Task: estimate the LAK on r2SCAN geometries result for an O atom (bonded to 1 In and 2 Ga; 3.05 Å from the defect) at an O vacancy (charge 0; the missing O was bonded to 1 In and 2 Ga; nearest metals Ga at 1.4 Å, In at 1.9 Å, Ga at 2.2 Å, In at 3.6 Å and Ga at 3.7 Å) in amorphous In-Ga oxide (In:Ga = 1:1) (remark: such values missed their lab check; a learned potential made the glass).
Answer: C_Q (e²qQ/h) of ¹⁷O 4.89 MHz

Task: estimate the LAK on r2SCAN geometries result for an O atom (bonded to 1 In and 2 Ga; 3.17 Å from the defect) at interstitial H (charge -1; as a hydroxyl; nearest metals Ga at 2.5 Å, Ga at 2.6 Å, In at 2.9 Å, In at 3.1 Å and Ga at 3.3 Å) in amorphous In-Ga oxide (In:Ga = 1:2) (remark: such values missed their lab check; a learned potential made the glass; it may ionize in a larger cell; metals trap two of the electrons, and in HSE06 such forms are almost never as stable as charge +1).
Answer: C_Q (e²qQ/h) of ¹⁷O 5.32 MHz

Task: estimate the HSE06 on r2SCAN geometries result for an O atom (bonded to 1 In and 3 Zn; 2.99 Å from the defect) at an O vacancy holding two H (charge +2; as one H on metal and a hydroxyl; the missing O was bonded to 2 In and 2 Zn; nearest metals Zn at 1.8 Å, In at 2.4 Å, In at 2.4 Å, Zn at 2.8 Å and Zn at 3.6 Å) in amorphous In-Zn-O with In:Zn = 1:5 (remark: such values missed their lab check; a learned potential made the glass).
Answer: C_Q (e²qQ/h) of ¹⁷O 2.07 MHz

Q: What does HSE06 on r2SCAN geometries give for an O atom (bonded to 2 Ga and 1 Zn; 3.94 Å from the defect) at an O vacancy (charge 0; the missing O was bonded to 3 Ga and 1 Zn; nearest metals Ga at 1.4 Å, Ga at 1.8 Å, Zn at 2.6 Å, Ga at 2.8 Å and Ga at 3.5 Å) in amorphous Ga-Zn-O with Ga:Zn = 5:1 (remark: such values missed their lab check; a learned potential made the glass; includes a lasting rearrangement of the glass)?
A: The C_Q (e²qQ/h) of ¹⁷O is -5.30 MHz.

Q: What does r2SCAN give for an O atom (bonded to 4 In; 3.21 Å from the defect) at an O vacancy (charge 0; the missing O was bonded to 4 In; nearest metals In at 1.7 Å, In at 2.2 Å, In at 2.4 Å, In at 2.8 Å and In at 3.3 Å) in amorphous In-Ga-O with In:Ga = 3:1 (remark: such values missed their lab check; a learned potential made the glass; it may ionize in a larger cell)?
A: The C_Q (e²qQ/h) of ¹⁷O is 2.67 MHz and the EFG asymmetry parameter η is 0.59.

Task: estimate the HSE06 on r2SCAN geometries result for an O atom (neighbours In at 2.14 Å (which has 5 O), In at 2.20 Å (6 O), In at 2.26 Å (6 O), In at 2.27 Å (5 O); 3.6 Å from the defect) at an O vacancy (charge +2; the missing O was bonded to 3 In; nearest metals In at 2.3 Å, In at 2.4 Å, In at 2.8 Å, In at 3.6 Å and In at 3.6 Å) in amorphous InGaZnO_x (In/Ga/Zn molar ratio 4/1/1) (remark: such values missed their lab check; a learned potential made the glass; includes a lasting rearrangement of the glass).
Answer: C_Q (e²qQ/h) of ¹⁷O -1.55 MHz and EFG asymmetry parameter η 0.58

Task: estimate the r2SCAN result for an O atom (neighbours Ga at 1.85 Å (which has 4 O), Ga at 1.92 Å (5 O), Ga at 1.95 Å (4 O); 3.72 Å from the defect) at interstitial H (charge -1; as H on metal; nearest metals In at 1.9 Å, Ga at 1.9 Å, Zn at 2.6 Å, Ga at 2.8 Å and Zn at 3.1 Å) in amorphous InGaZnO_x (In/Ga/Zn molar ratio 1/4/1) (remark: such values missed their lab check; a learned potential made the glass; usually not the lowest form at this charge; includes a lasting rearrangement of the glass).
Answer: C_Q (e²qQ/h) of ¹⁷O 3.55 MHz and EFG asymmetry parameter η 0.06

Task: estimate the HSE06 on r2SCAN geometries result for an O atom (bonded to 1 Ga and 2 Zn; 2.42 Å from the defect) at interstitial H (charge -1; as H on metal; nearest metals Zn at 1.6 Å, Ga at 1.8 Å, Ga at 2.9 Å, Zn at 3.1 Å and Zn at 3.2 Å) in amorphous Ga-Zn-O with Ga:Zn = 2:1 (remark: such values missed their lab check; a learned potential made the glass; usually not the lowest form at this charge).
Answer: C_Q (e²qQ/h) of ¹⁷O -3.33 MHz

Task: estimate the r2SCAN result for an O atom (of a hydroxyl; neighbours Zn at 2.01 Å (which has 4 O), Zn at 2.03 Å (3 O), Zn at 2.06 Å (4 O); H at 0.980 Å; 0.98 Å from the defect) at interstitial H (charge -1; as a hydroxyl; nearest metals Zn at 2.4 Å, Zn at 2.5 Å, Zn at 2.5 Å, Zn at 2.6 Å and Ga at 2.8 Å) in amorphous Ga-Zn-O with Ga:Zn = 1:5 (remark: such values missed their lab check; a learned potential made the glass; metals trap two of the electrons, and in HSE06 such forms are almost never as stable as charge +1; includes a lasting rearrangement of the glass).
Answer: C_Q (e²qQ/h) of ¹⁷O -5.06 MHz and EFG asymmetry parameter η 0.10

Q: What does r2SCAN give for an O atom (bonded to 3 In; 2.69 Å from the defect) at interstitial H (charge -1; as H on metal; nearest metals Zn at 1.9 Å, In at 1.9 Å, In at 2.1 Å, In at 3.1 Å and In at 3.2 Å) in amorphous InGaZnO_x (In/Ga/Zn molar ratio 3/1/1) (remark: such values missed their lab check; a learned potential made the glass; usually not the lowest form at this charge; includes a lasting rearrangement of the glass)?
A: The C_Q (e²qQ/h) of ¹⁷O is 3.90 MHz and the EFG asymmetry parameter η is 0.54.

Task: estimate the HSE06 on r2SCAN geometries result for an O atom (bonded to 2 In and 2 Zn; 3.08 Å from the defect) at an O vacancy with one H 2.5 Å away (charge -1; as H on metal; the missing O was bonded to 2 Ga and 1 Zn; the metals nearest to the vacant site are Ga at 1.4 Å, Zn at 1.6 Å, Ga at 2.9 Å, Ga at 3.4 Å and Zn at 3.4 Å) in amorphous InGaZnO_x (In/Ga/Zn molar ratio 2/3/1) (remark: such values missed their lab check; a learned potential made the glass; metals trap two of the electrons, and in HSE06 such forms are almost never as stable as charge +1; the sign means little, as η is near 1).
Answer: C_Q (e²qQ/h) of ¹⁷O -1.52 MHz

Task: estimate the LAK on r2SCAN geometries result for an O atom (bonded to 1 In and 2 Ga; 2.69 Å from the defect) at an O vacancy holding one H (charge +1; as H on metal; the missing O was bonded to 3 Ga; nearest metals Ga at 1.9 Å, Ga at 2.2 Å, Ga at 2.5 Å, Ga at 3.4 Å and Ga at 3.4 Å) in amorphous In-Ga-O with In:Ga = 1:5 (remark: such values missed their lab check; a learned potential made the glass; includes a lasting rearrangement of the glass).
Answer: C_Q (e²qQ/h) of ¹⁷O 3.31 MHz